Calculated properties

[PBEsol] 4H-SiC [P63mc], interstitial F, 4H polytype, charge -1 (remark: from a small supercell, whose images affect the defect strongly): minimum principal value of the onsite force-constant tensor Φ_ii of the fluorine atom = 13.7 eV/Å², F self-force constant in the principal direction of intermediate stiffness = 15.8 eV/Å², maximum principal value of the onsite force-constant tensor Φ_ii of the fluorine atom = 15.8 eV/Å²